Compound	Case	Theory	Remark	Result
bare (110) face of tungsten	reaction MoO2(acac)2 → C10H13MoO6* + H* (by C-H scission; MoO2(acac)2 = bis(acetylacetonato)dioxomolybdenum), 1.48 nm² cell, gas at 10 Pa	transition-state theory on rev-vdW-DF2//r2SCAN+rVV10	this method missed its lab check on sticking probabilities; other bonds change too; the adsorbed molecule has a nearly broken bond	log10 of net reaction events per site per second at 150 °C, disregarding competing reactions 4.2; log10 of net reaction events per site per second at 250 °C, disregarding competing reactions 4.1; log10 of net reaction events per site per second at 350 °C, disregarding competing reactions 4.1; log10 of net reaction events per site per second at 450 °C, disregarding competing reactions 4.0
a-HfO₂ (6.7 OH/nm²)	reaction SiMe2(nBu)(NMe2) → SiMe2(nBu)* + NMe2* (SiMe2(nBu)(NMe2) = butyl(dimethylamino)dimethylsilane), 1.19 nm² cell, gas at 10 Pa	transition-state theory on HSE06-D3(BJ)//r2SCAN+rVV10	r2SCAN+rVV10 missed its lab check on sticking probabilities; a lower path may exist; crowded by its periodic images; one patch of a glass that a learned potential made; the product can fall back, so it assumes a further step that takes 1 s; with estimated vibrations	log10 of net reaction events per site per second at 150 °C, disregarding competing reactions -21.0; log10 of net reaction events per site per second at 250 °C, disregarding competing reactions -19.3; log10 of net reaction events per site per second at 350 °C, disregarding competing reactions -19.0; log10 of net reaction events per site per second at 450 °C, disregarding competing reactions -18.8
amorphous MoO3 with 4.1 OH per nm² (a model of molybdenum's native oxide)	reaction [C2H3O2]* + HfCl4 → Cl* + [C2H3O2]HfCl3* at a full inhibitor layer of acetic acid (bound by AcOH + OH* → C2H3O2* + H2O; 4.1 per nm²), less one molecule per cell,, 1.46 nm² cell, gas at 10 Pa	transition-state theory on HSE06-D3(BJ)//r2SCAN+rVV10	not checked against measurements; a structure isn't fully relaxed; one patch of a glass that a learned potential made; other bonds change too; the product can fall back, so it assumes a further step that takes 1 s; the reference layer relaxed to a lower form; with estimated vibrations	log10 of net reaction events per site per second at 150 °C, disregarding competing reactions 1.3; log10 of net reaction events per site per second at 250 °C, disregarding competing reactions -1.6; log10 of net reaction events per site per second at 350 °C, disregarding competing reactions -3.6
wurtzite CoO(0001) with 5.7 bridging OH per nm² (a model of cobalt's native oxide)	reaction [C6H6N]* + Hf(NMe2)4 → NMe2* + [C6H6N]Hf(NMe2)3 (Hf(NMe2)4 = tetrakis(dimethylamido)hafnium) at a full inhibitor layer of aniline (bound by aniline + OH* → C6H6N* + H2O; 3.6 per nm²), less one molecule per cell,, 1.40 nm² cell, gas at 10 Pa	transition-state theory on r2SCAN+rVV10	not checked against measurements; a higher saddle may lie on the way; from a constrained structure, not a true saddle; in the adsorbed product the ligand only bridges to the surface; the products lie above the transition state; the top may be a constrained point on the way into the layer; with estimated vibrations	log10 of net reaction events per site per second at 150 °C, disregarding competing reactions 1.1; log10 of net reaction events per site per second at 250 °C, disregarding competing reactions 0.8; log10 of net reaction events per site per second at 350 °C, disregarding competing reactions 0.2